Relaxed structures from a DFT study of interstitial H near the interface of SiO2 on Ge(001)

They can include metastable forms and reference structures, such as a clean host or a free molecule. Learned potentials proposed many of the starting structures, and made any amorphous part.

A periodic cell (Ge96H5O71Si30, charge -1), relaxed in r2SCAN:
202
Lattice="11.3532 0 0 0 11.3532 0 -0.0758 -0.4005 28.642" pbc="T T T"
O 7.894 8.038 0.117
O 11.226 5.74 0.404
O 5.587 11.077 0.487
Ge 9.83 10.067 0.624
Ge 10.2 4.313 0.668
Ge 6.842 6.78 0.781
Ge 1.973 1.812 1.121
Ge 3.657 3.619 1.069
Ge 1.109 6.766 1.105
Ge 4.437 9.92 1.141
Ge 6.6 1.006 1.159
Ge 8.405 5.379 2.066
Ge 11.33 2.731 2.209
Ge 11.155 8.534 2.159
Ge 8.418 11.191 2.278
Ge 2.678 5.421 2.394
Ge 5.592 8.207 2.369
Ge 2.8 11.244 2.399
Ge 5.41 2.651 2.456
Ge 9.766 6.954 3.535
Ge 9.868 1.295 3.628
Ge 7.002 4.085 3.649
Ge 7.054 9.699 3.714
Ge 1.278 9.802 3.673
Ge 1.257 4.073 3.828
Ge 4.118 6.867 3.755
Ge 4.15 1.208 3.937
Ge 8.428 2.68 5.077
Ge 5.6 5.485 5.128
Ge 11.181 5.581 5.084
Ge 8.448 8.3 5.121
Ge 2.693 8.352 5.1
Ge 11.247 11.224 5.107
Ge 2.699 2.666 5.24
Ge 5.639 11.12 5.186
Ge 7.045 1.249 6.545
Ge 9.807 4.133 6.517
Ge 1.286 6.944 6.541
Ge 7 6.921 6.545
Ge 4.141 9.736 6.546
Ge 9.853 9.762 6.526
Ge 1.282 1.246 6.6
Ge 4.179 4.089 6.575
Ge 11.234 2.719 7.949
Ge 5.575 8.333 7.95
Ge 5.605 2.662 7.972
Ge 2.741 5.528 7.952
Ge 8.41 5.519 7.975
Ge 11.261 8.372 7.984
Ge 2.737 11.179 7.969
Ge 8.447 11.182 7.958
Ge 4.171 1.241 9.383
Ge 9.848 1.285 9.358
Ge 1.331 4.102 9.382
Ge 7.013 4.097 9.397
Ge 4.168 6.935 9.38
Ge 9.834 6.94 9.401
Ge 1.327 9.788 9.409
Ge 6.991 9.768 9.357
Ge 11.266 -0.094 10.791
Ge 2.756 2.667 10.799
Ge 8.44 2.67 10.793
Ge 5.587 5.52 10.799
Ge 11.281 5.525 10.809
Ge 2.777 8.375 10.79
Ge 8.403 8.381 10.801
Ge 5.592 11.177 10.798
Ge 7.03 1.239 12.199
Ge 4.194 4.078 12.207
Ge 9.877 4.063 12.214
Ge 1.368 6.971 12.192
Ge 6.984 6.962 12.229
Ge 4.173 9.783 12.247
Ge 9.809 9.868 12.178
Ge 1.338 1.275 12.263
Ge 11.287 8.487 13.497
Ge 5.636 2.641 13.607
Ge 2.793 5.521 13.59
Ge 8.437 5.504 13.559
Ge 2.739 -0.172 13.684
Ge 8.409 -0.123 13.703
Ge 11.282 2.677 13.715
Ge 5.564 8.372 13.697
Ge 9.915 6.987 14.807
Ge 4.177 1.27 15.049
Ge 7.071 4.061 14.998
Ge 1.332 4.206 15.068
Ge 4.133 6.947 15.103
Ge 1.331 9.749 15.115
Ge 6.978 9.785 15.133
Ge 9.849 1.262 15.179
Ge 0.371 6.178 16.199
Ge 3.04 3.008 16.314
Ge 5.489 5.311 16.336
Ge 8.698 8.466 16.268
Ge 8.798 3.074 16.422
Ge 2.231 7.846 16.355
Ge 5.569 -0.091 16.519
Ge 11.024 10.906 16.538
H 9.878 4.146 16.558
O 4.207 4.219 16.887
O 9.944 9.552 16.863
O 6.684 1.018 17.334
O 6.467 5.695 17.778
O 10.849 6.063 17.752
O 8.26 7.667 17.768
H 2.528 8.181 17.814
O 4.654 10.475 17.836
O 2.455 2.356 17.865
O 8.389 2.751 18.125
O 0.011 -0.033 18.238
O 5.69 8.093 18.166
Si 6.937 7.088 18.471
Si 7.055 1.967 18.598
O 1.315 4.574 18.698
O 5.868 2.994 18.934
Si 5.229 9.432 18.944
Si 2.24 3.331 19.136
Si 0.171 5.618 19.154
O 9.017 10.704 19.371
Si 10.619 10.774 19.581
O 3.598 3.974 19.694
O 6.517 10.009 19.701
O 0.845 6.916 19.848
O 7.265 1.147 19.963
O 4.111 9.037 20.014
O 11.054 9.266 19.958
Si 5.115 3.746 20.132
O 10.445 4.911 20.1
O 7.304 7.017 20.062
Si 7.682 10.967 20.231
O 1.587 2.517 20.366
O 5.67 5.204 20.454
O 10.963 0.404 20.816
Si 0.542 8.196 20.792
O 9.618 2.639 21.208
Si 6.94 5.871 21.167
Si 9.637 4.256 21.335
O 8.125 4.788 21.273
O 1.904 8.917 21.289
O 3.486 6.839 21.387
Si 3.453 8.471 21.368
O 5.183 2.954 21.543
O 7.893 10.722 21.803
Si 10.515 1.488 21.928
Si 1.649 3.004 21.919
O 1.739 4.654 21.865
O 11.174 7.631 22.132
Si 2.811 5.774 22.424
O 0.419 2.237 22.611
O 4.188 9.138 22.647
O 2.936 2.51 22.739
O 10.384 4.631 22.712
O 6.543 6.364 22.657
Si 4.332 3.31 22.882
O 9.717 0.716 23.105
O 4.007 4.891 23.067
Si 8.213 0.144 23.196
O 7.215 1.393 23.412
O 4.892 0.231 23.502
O 2.021 6.739 23.451
Si 0.548 7.426 23.579
Si 4.337 10.129 23.927
O 8.619 5.803 24.08
Si 5.829 1.334 24.242
O 5.132 2.783 24.154
Si 10.085 5.191 24.207
Si 7.163 6.413 24.172
O 0.688 8.901 24.211
O 7.955 10.465 24.403
O 11.045 6.46 24.514
O 7.381 7.961 24.511
O 2.885 10.346 24.593
O 5.43 9.561 24.982
H 8.053 3.845 25.191
Si 7.031 9.372 25.158
Si 1.654 9.584 25.295
O 10.32 4.115 25.372
O 6.312 5.709 25.369
O 6.058 0.987 25.806
O 2.28 8.406 26.216
O 0.767 10.597 26.204
Si 9.055 3.618 26.346
O 8.427 2.049 26.373
H 9.395 7.703 26.696
O 7.472 9.363 26.725
Si 6.894 1.952 26.829
O 6.104 3.394 26.819
Si 6.662 4.923 26.774
O 8.238 4.89 27.195
Si 8.529 8.489 27.599
O 10.04 3.247 27.731
Si 2.413 8.328 27.819
Si 0.793 10.852 27.806
O 5.912 5.733 28.01
O 1.685 0.815 28.088
O 6.947 1.423 28.335
H 4 3.549 28.287
O 1.949 6.878 28.318
O 3.909 8.689 28.284
O 1.441 9.488 28.457
O 10.741 -0.337 28.587

A periodic cell (Ge96H5O71Si30, net moment 1 μB), relaxed in r2SCAN:
202
Lattice="11.3532 0 0 0 11.3532 0 -0.0758 -0.4005 28.642" pbc="T T T"
O 0.019 5.68 0.276
O 5.676 11.288 0.339
Ge 9.855 10.149 0.648
Ge 10.29 4.389 0.842
Ge 6.993 6.903 0.801
Ge 3.668 3.715 1.041
Ge 4.557 10.1 1.041
Ge 6.721 1.151 1.106
Ge 2.027 1.87 1.085
Ge 1.149 6.797 1.083
Ge 8.452 5.466 2.146
Ge 11.197 8.585 2.129
Ge 0.073 2.76 2.266
Ge 5.703 8.387 2.297
Ge 8.48 11.306 2.289
Ge 5.47 2.764 2.389
Ge 2.725 5.502 2.403
Ge 2.878 11.319 2.355
Ge 9.837 7.039 3.568
Ge 1.353 9.858 3.627
Ge 9.929 1.37 3.665
Ge 7.048 4.139 3.672
Ge 4.22 6.979 3.681
Ge 7.128 9.807 3.729
Ge 4.229 1.293 3.886
Ge 1.336 4.147 3.857
Ge 8.467 2.736 5.096
Ge 5.642 5.569 5.103
Ge 11.234 5.635 5.101
Ge 2.759 8.411 5.057
Ge 8.498 8.375 5.132
Ge 11.312 11.26 5.088
Ge 2.774 2.719 5.233
Ge 5.681 11.203 5.177
Ge 9.847 4.193 6.528
Ge 1.351 7.012 6.526
Ge 7.041 6.984 6.541
Ge 4.181 9.8 6.527
Ge 9.909 9.825 6.531
Ge 1.337 1.296 6.581
Ge 7.086 1.308 6.558
Ge 4.23 4.164 6.567
Ge 11.268 2.755 7.937
Ge 2.765 5.57 7.942
Ge 5.598 8.383 7.936
Ge 5.63 2.713 7.964
Ge 8.434 5.568 7.975
Ge 11.297 8.41 7.973
Ge 2.764 11.218 7.96
Ge 8.474 11.221 7.956
Ge 4.191 1.285 9.373
Ge 9.876 1.321 9.352
Ge 1.352 4.144 9.378
Ge 7.035 4.137 9.396
Ge 4.19 6.977 9.368
Ge 9.861 6.986 9.397
Ge 1.35 9.827 9.405
Ge 7.011 9.809 9.355
Ge 11.269 -0.077 10.786
Ge 2.755 2.686 10.787
Ge 8.449 2.69 10.783
Ge 5.591 5.545 10.787
Ge 11.276 5.545 10.8
Ge 2.784 8.398 10.78
Ge 8.406 8.402 10.791
Ge 5.585 11.2 10.789
Ge 7.028 1.255 12.185
Ge 4.191 4.099 12.192
Ge 9.873 4.083 12.213
Ge 1.366 6.993 12.178
Ge 6.983 6.985 12.222
Ge 9.804 9.885 12.175
Ge 1.34 1.293 12.258
Ge 4.165 9.802 12.251
Ge 8.414 5.512 13.549
Ge 11.284 8.502 13.492
Ge 5.626 2.653 13.589
Ge 2.769 5.522 13.572
Ge 2.712 -0.169 13.688
Ge 8.368 -0.135 13.696
Ge 11.26 2.67 13.699
Ge 5.536 8.364 13.687
Ge 9.911 6.986 14.785
Ge 4.168 1.276 15.031
Ge 7.035 4.084 14.998
Ge 1.307 4.2 15.048
Ge 4.092 6.947 15.093
Ge 1.3 9.764 15.145
Ge 6.938 9.763 15.142
Ge 9.812 1.261 15.151
Ge 0.352 6.167 16.191
Ge 8.672 8.433 16.247
Ge 3.011 2.996 16.288
Ge 5.414 5.296 16.337
Ge 8.768 3.073 16.391
Ge 2.195 7.841 16.351
Ge 5.507 -0.119 16.523
Ge 10.931 10.9 16.535
H 9.85 4.141 16.552
O 4.17 4.182 16.945
O 9.852 9.555 16.919
O 6.653 0.934 17.392
O 8.273 7.539 17.722
O 2.413 2.305 17.833
O 6.331 5.705 17.82
O 10.861 6.034 17.773
H 2.493 8.143 17.819
O 4.556 10.486 17.865
O 8.364 2.74 18.107
O 5.772 8.203 18.101
O 11.142 0.016 18.262
Si 6.909 7.087 18.426
Si 7.059 1.932 18.589
O 1.348 4.547 18.74
Si 5.135 9.421 18.935
O 5.869 2.938 18.988
Si 2.2 3.237 19.121
Si 0.169 5.563 19.155
O 8.88 10.44 19.523
Si 10.486 10.693 19.573
O 3.553 3.771 19.81
O 0.805 6.836 19.936
O 4.02 8.814 19.927
O 11.101 9.239 19.903
O 6.277 10.073 19.868
O 7.344 1.135 19.969
O 7.212 7.03 20.044
O 10.433 4.808 20.077
Si 5.1 3.677 20.168
O 1.464 2.412 20.314
Si 7.554 10.931 20.275
O 5.589 5.167 20.47
O 10.775 0.32 20.843
Si 0.504 8.165 20.799
Si 6.866 5.872 21.123
O 8.083 4.816 21.244
O 9.506 2.612 21.296
Si 9.579 4.237 21.302
Si 3.41 8.352 21.335
O 1.874 8.842 21.355
O 3.383 6.73 21.487
O 5.244 2.943 21.627
Si 10.434 1.442 21.928
Si 1.591 2.881 21.858
O 1.655 4.522 21.861
O 7.68 10.789 21.897
O 11.053 7.686 22.134
Si 2.661 5.66 22.475
O 4.252 9.049 22.546
O 0.365 2.146 22.603
O 2.91 2.369 22.634
O 6.471 6.378 22.627
O 10.319 4.638 22.693
Si 4.251 3.233 22.873
O 3.861 4.782 23.146
O 9.659 0.689 23.17
Si 8.217 0.02 23.264
O 5.039 0.07 23.547
O 1.772 6.554 23.492
Si 0.378 7.398 23.585
O 7.286 1.415 23.738
Si 4.395 9.945 23.876
O 8.319 5.336 24.104
Si 7.055 6.316 24.143
O 5.002 2.672 24.188
Si 9.912 5.155 24.16
O 0.657 8.835 24.254
Si 5.684 1.254 24.39
H 7.824 1.95 24.415
O 10.689 6.534 24.469
O 7.562 7.8 24.519
O 2.943 10.217 24.504
O 7.939 10.372 24.467
O 5.482 9.323 24.912
Si 7.076 9.18 25.18
O 10.187 4.078 25.343
Si 1.687 9.533 25.274
O 6.115 5.745 25.353
O 5.988 1.02 25.946
O 8.197 2.449 25.979
O 0.872 10.63 26.142
O 2.316 8.381 26.213
Si 9.177 3.684 26.547
H 9.704 8.053 26.598
O 7.465 9.216 26.745
O 5.971 3.496 26.847
Si 6.518 5.037 26.782
Si 6.815 2.11 26.851
O 8.149 4.91 26.866
Si 8.697 8.516 27.583
Si 2.49 8.391 27.822
Si 0.835 10.891 27.756
O 9.894 3.217 27.892
O 1.69 0.876 28.044
O 5.958 5.83 28.069
H 3.947 3.665 28.246
O 3.986 8.845 28.199
O 7.252 1.567 28.268
O 10.737 -0.316 28.443
O 2.085 6.942 28.367
O 1.483 9.538 28.422
O 8.183 7.305 28.495

A periodic cell (Ge96H5O71Si30, net moment 1 μB), relaxed in r2SCAN:
202
Lattice="11.3532 0 0 0 11.3532 0 -0.0758 -0.4005 28.642" pbc="T T T"
O 0.033 5.719 0.328
O 5.678 11.256 0.34
Ge 9.838 10.141 0.689
Ge 7 6.911 0.79
Ge 10.316 4.425 0.902
Ge 3.667 3.721 1.032
Ge 4.539 10.089 1.025
Ge 6.727 1.141 1.059
Ge 2.026 1.874 1.087
Ge 1.17 6.814 1.147
Ge 8.466 5.501 2.162
Ge 11.201 8.597 2.162
Ge 0.084 2.762 2.291
Ge 5.688 8.378 2.286
Ge 8.462 11.314 2.305
Ge 2.882 -0.03 2.355
Ge 5.487 2.765 2.351
Ge 2.738 5.489 2.431
Ge 9.849 7.049 3.595
Ge 1.362 9.872 3.641
Ge 9.93 1.368 3.672
Ge 7.053 4.143 3.656
Ge 4.23 6.972 3.694
Ge 7.118 9.8 3.725
Ge 4.252 1.299 3.869
Ge 1.35 4.136 3.882
Ge 8.471 2.742 5.092
Ge 5.655 5.563 5.107
Ge 11.246 5.632 5.114
Ge 2.768 8.411 5.06
Ge 8.495 8.38 5.139
Ge 11.317 11.265 5.098
Ge 2.796 2.708 5.239
Ge 5.684 11.201 5.174
Ge 9.852 4.19 6.532
Ge 1.363 7.012 6.531
Ge 7.05 6.978 6.545
Ge 4.188 9.8 6.529
Ge 9.916 9.825 6.532
Ge 1.351 1.293 6.586
Ge 7.093 1.307 6.553
Ge 4.244 4.159 6.569
Ge 11.279 2.751 7.936
Ge 2.778 5.565 7.941
Ge 5.605 8.378 7.935
Ge 5.641 2.708 7.967
Ge 8.445 5.565 7.981
Ge 11.305 8.407 7.974
Ge 2.773 11.213 7.965
Ge 8.483 11.22 7.952
Ge 9.885 1.315 9.348
Ge 7.024 9.8 9.348
Ge 4.202 1.28 9.375
Ge 1.367 4.137 9.373
Ge 7.046 4.131 9.398
Ge 4.201 6.969 9.368
Ge 9.875 6.98 9.4
Ge 1.36 9.82 9.407
Ge 11.278 -0.082 10.782
Ge 2.765 2.681 10.789
Ge 8.46 2.682 10.781
Ge 5.6 5.536 10.789
Ge 11.294 5.534 10.795
Ge 2.794 8.387 10.779
Ge 8.415 8.393 10.789
Ge 5.602 11.19 10.78
Ge 7.036 1.246 12.18
Ge 4.203 4.089 12.198
Ge 9.892 4.071 12.203
Ge 1.381 6.977 12.176
Ge 6.996 6.973 12.222
Ge 4.188 9.79 12.238
Ge 9.814 9.879 12.168
Ge 1.345 1.288 12.255
Ge 8.431 5.489 13.536
Ge 11.287 8.481 13.476
Ge 5.631 2.631 13.592
Ge 2.788 5.517 13.582
Ge 2.731 -0.181 13.658
Ge 8.386 -0.134 13.688
Ge 11.266 2.663 13.705
Ge 5.556 8.357 13.688
Ge 9.912 6.968 14.777
Ge 4.167 1.248 15.029
Ge 7.069 4.05 14.984
Ge 1.321 4.19 15.051
Ge 4.124 6.938 15.106
Ge 1.331 9.737 15.094
Ge 6.963 9.765 15.132
Ge 9.82 1.25 15.161
Ge 0.365 6.166 16.175
Ge 8.689 8.431 16.244
Ge 3.025 2.982 16.286
Ge 5.467 5.273 16.319
Ge 2.214 7.835 16.344
Ge 8.76 3.038 16.435
Ge 5.505 -0.152 16.515
Ge 10.985 10.871 16.471
H 9.843 4.101 16.624
O 4.214 4.158 16.895
O 9.935 9.505 16.87
O 6.594 0.939 17.402
O 10.845 6.069 17.75
O 2.425 2.332 17.847
O 6.427 5.63 17.807
O 8.251 7.608 17.752
H 2.481 8.162 17.814
O 4.57 10.396 17.832
O 8.306 2.72 18.145
O 11.273 -0.026 18.183
O 5.682 8.043 18.167
Si 6.925 7.034 18.433
Si 6.996 1.909 18.622
O 1.122 4.413 18.832
Si 5.146 9.358 18.929
O 5.808 2.925 19.016
Si 2.196 3.257 19.137
Si 0.086 5.594 19.155
O 8.926 10.563 19.328
Si 10.532 10.722 19.483
O 3.521 4.027 19.641
O 6.383 9.971 19.75
O 0.793 6.838 19.921
O 11.059 9.245 19.885
O 7.266 1.087 19.99
O 4.033 8.87 19.985
Si 5.003 3.713 20.137
O 10.239 5.01 20.087
O 7.295 6.949 20.054
Si 7.613 10.882 20.2
O 1.714 2.347 20.393
O 5.614 5.146 20.518
O 10.828 0.38 20.723
Si 0.48 8.179 20.772
O 9.54 2.647 21.186
Si 6.841 5.891 21.172
Si 9.585 4.244 21.31
O 1.841 8.856 21.339
Si 3.386 8.389 21.369
O 8.053 4.818 21.549
O 3.365 6.76 21.508
O 4.986 2.932 21.559
O 7.857 10.605 21.773
Si 10.428 1.438 21.853
Si 1.628 2.869 21.922
O 1.668 4.519 21.851
O 11.024 7.693 22.107
O 0.328 2.174 22.55
Si 2.646 5.676 22.482
O 4.185 9.065 22.607
O 10.319 4.611 22.724
O 6.441 6.434 22.674
O 2.832 2.423 22.891
Si 4.213 3.257 22.946
O 9.657 0.676 23.049
H 8.126 4.969 23.009
Si 8.178 0.05 23.136
O 3.853 4.83 23.18
O 7.18 1.303 23.362
O 1.712 6.549 23.485
O 4.876 0.137 23.562
Si 0.353 7.442 23.558
Si 4.359 10.002 23.918
O 8.288 5.33 23.972
O 5.132 2.732 24.143
Si 5.815 1.272 24.222
Si 9.99 5.16 24.192
Si 6.963 6.397 24.211
O 0.633 8.864 24.236
O 10.629 6.596 24.447
O 7.981 10.364 24.355
O 7.575 7.801 24.623
O 2.921 10.188 24.606
O 5.513 9.364 24.881
Si 7.109 9.276 25.161
Si 1.639 9.518 25.316
O 10.217 4.146 25.394
O 6.11 5.71 25.384
O 6.129 0.995 25.789
O 8.325 2.439 26.04
O 2.206 8.327 26.248
O 0.808 10.602 26.183
Si 9.207 3.682 26.597
H 9.719 8.116 26.612
O 7.514 9.35 26.721
Si 6.912 2.037 26.759
O 6.042 3.426 26.832
O 8.176 4.938 26.813
Si 6.539 4.968 26.812
Si 8.687 8.574 27.573
Si 2.463 8.386 27.845
Si 0.806 10.881 27.793
O 9.943 3.278 27.947
O 1.668 0.867 28.055
O 5.966 5.736 28.106
O 7.268 1.464 28.2
H 3.931 3.682 28.236
O 3.964 8.873 28.16
O 2.126 6.942 28.441
O 8.098 7.331 28.392
O 10.723 -0.314 28.508
O 1.461 9.53 28.459

A periodic cell (Ge96H5O71Si30, charge -1), relaxed in r2SCAN:
202
Lattice="11.3532 0 0 0 11.3532 0 -0.0758 -0.4005 28.642" pbc="T T T"
O 0.096 5.68 0.231
O 5.733 11.311 0.312
Ge 9.902 10.156 0.643
Ge 10.362 4.397 0.819
Ge 7.079 6.91 0.774
Ge 3.723 3.721 1.017
Ge 4.621 10.116 1.016
Ge 6.779 1.161 1.104
Ge 2.086 1.872 1.058
Ge 1.209 6.799 1.067
Ge 8.515 5.461 2.121
Ge 11.247 8.583 2.109
Ge 0.131 2.757 2.24
Ge 2.932 -0.033 2.33
Ge 5.767 8.392 2.259
Ge 8.535 11.311 2.283
Ge 5.523 2.773 2.376
Ge 2.78 5.502 2.39
Ge 9.892 7.035 3.553
Ge 1.406 9.86 3.605
Ge 9.987 1.377 3.653
Ge 7.107 4.146 3.656
Ge 4.282 6.987 3.656
Ge 7.182 9.805 3.713
Ge 1.391 4.142 3.84
Ge 4.281 1.294 3.869
Ge 2.804 8.402 5.028
Ge 8.511 2.729 5.079
Ge 5.685 5.565 5.081
Ge 11.282 5.622 5.084
Ge 8.544 8.363 5.114
Ge 0.003 11.25 5.067
Ge 2.82 2.71 5.219
Ge 5.725 11.194 5.157
Ge 7.131 1.301 6.543
Ge 9.891 4.184 6.515
Ge 1.4 7.006 6.507
Ge 7.084 6.974 6.527
Ge 4.223 9.791 6.506
Ge 9.955 9.816 6.515
Ge 1.38 1.285 6.565
Ge 4.276 4.159 6.551
Ge 5.662 2.693 7.943
Ge 11.303 2.734 7.922
Ge 2.795 5.55 7.921
Ge 5.632 8.367 7.918
Ge 2.799 11.198 7.942
Ge 8.507 11.2 7.936
Ge 8.47 5.55 7.961
Ge 11.331 8.388 7.952
Ge 9.909 1.297 9.336
Ge 4.221 6.957 9.349
Ge 7.043 9.791 9.342
Ge 4.224 1.267 9.358
Ge 1.385 4.126 9.365
Ge 7.067 4.116 9.38
Ge 9.896 6.969 9.386
Ge 1.383 9.805 9.388
Ge 11.293 -0.11 10.768
Ge 2.775 2.653 10.77
Ge 8.472 2.658 10.766
Ge 5.613 5.516 10.768
Ge 11.293 5.511 10.784
Ge 2.809 8.368 10.764
Ge 8.426 8.37 10.774
Ge 5.604 11.169 10.774
Ge 7.048 1.224 12.172
Ge 1.363 1.261 12.245
Ge 9.892 4.049 12.203
Ge 4.212 4.069 12.176
Ge 1.388 6.96 12.16
Ge 7.003 6.958 12.209
Ge 4.186 9.772 12.241
Ge 9.826 9.853 12.16
Ge 8.421 5.472 13.531
Ge 11.304 8.466 13.475
Ge 5.639 2.618 13.575
Ge 2.779 5.48 13.557
Ge 8.376 -0.181 13.679
Ge 11.268 2.618 13.682
Ge 5.545 8.322 13.674
Ge 2.721 11.142 13.676
Ge 9.928 6.945 14.76
Ge 4.182 1.237 15.016
Ge 7.045 4.053 14.992
Ge 1.313 4.153 15.03
Ge 9.823 1.209 15.139
Ge 4.098 6.909 15.081
Ge 1.312 9.724 15.143
Ge 6.947 9.719 15.134
Ge 0.359 6.12 16.176
Ge 8.681 8.378 16.225
Ge 3.013 2.948 16.27
Ge 5.406 5.252 16.327
Ge 2.199 7.793 16.339
Ge 8.78 3.026 16.37
Ge 5.513 -0.161 16.514
H 9.864 4.091 16.531
Ge 10.923 10.839 16.525
O 4.169 4.13 16.941
O 9.842 9.5 16.939
O 6.662 0.888 17.395
O 8.283 7.443 17.681
O 2.426 2.265 17.829
O 6.283 5.677 17.836
O 10.874 5.995 17.769
H 2.499 8.091 17.81
O 4.566 10.467 17.881
O 8.384 2.701 18.095
O 5.821 8.204 18.09
O 11.141 -0.029 18.253
Si 6.916 7.046 18.408
Si 7.081 1.894 18.578
O 1.383 4.522 18.738
Si 5.159 9.399 18.935
O 5.896 2.906 18.985
Si 2.227 3.205 19.109
Si 0.195 5.531 19.143
O 8.891 10.39 19.54
Si 10.496 10.656 19.569
O 3.579 3.731 19.811
O 0.828 6.804 19.93
O 4.049 8.761 19.915
O 11.122 9.208 19.911
O 6.28 10.054 19.894
O 7.374 1.106 19.963
O 7.225 6.997 20.028
O 10.466 4.769 20.068
Si 5.127 3.639 20.165
O 1.485 2.386 20.307
Si 7.568 10.903 20.281
O 5.612 5.126 20.488
O 10.789 0.293 20.833
Si 0.534 8.131 20.794
Si 6.892 5.846 21.116
O 8.114 4.796 21.238
O 9.526 2.587 21.3
Si 9.607 4.211 21.294
Si 3.443 8.317 21.328
O 1.906 8.807 21.348
O 3.414 6.697 21.489
O 5.269 2.897 21.623
Si 1.617 2.852 21.85
Si 10.457 1.415 21.921
O 1.684 4.493 21.861
O 7.698 10.776 21.905
O 11.09 7.651 22.133
Si 2.693 5.626 22.475
O 4.29 9.023 22.531
O 0.391 2.117 22.594
O 2.933 2.335 22.628
O 6.508 6.367 22.619
O 10.356 4.62 22.678
Si 4.278 3.194 22.867
O 3.893 4.745 23.141
O 9.693 0.662 23.168
Si 8.246 0.006 23.267
O 5.088 0.044 23.541
O 1.809 6.523 23.495
Si 0.418 7.37 23.584
O 7.326 1.402 23.747
Si 4.436 9.919 23.861
Si 9.949 5.132 24.146
O 8.358 5.321 24.086
Si 7.096 6.303 24.134
O 5.025 2.639 24.186
O 0.698 8.811 24.243
Si 5.723 1.229 24.391
H 7.862 1.926 24.443
O 10.728 6.508 24.467
O 7.606 7.785 24.513
O 2.981 10.2 24.476
O 7.971 10.356 24.469
O 5.516 9.292 24.899
Si 7.111 9.16 25.18
O 10.226 4.043 25.315
O 6.156 5.731 25.341
Si 1.729 9.518 25.258
O 6.027 1.001 25.947
O 8.241 2.421 25.961
O 0.92 10.627 26.112
O 2.364 8.373 26.197
Si 9.225 3.657 26.53
H 9.773 8.136 26.565
O 7.493 9.206 26.742
Si 6.858 2.095 26.845
O 6.016 3.482 26.823
O 8.197 4.883 26.835
Si 6.567 5.022 26.77
Si 8.753 8.53 27.568
Si 0.876 10.891 27.729
Si 2.547 8.4 27.808
O 9.954 3.207 27.871
O 1.733 0.875 28.014
O 6.021 5.816 28.058
H 4.005 3.681 28.223
O 4.04 8.881 28.162
O 7.313 1.573 28.26
O 10.768 -0.321 28.39
O 2.165 6.952 28.363
O 8.267 7.259 28.411
O 1.524 9.539 28.394
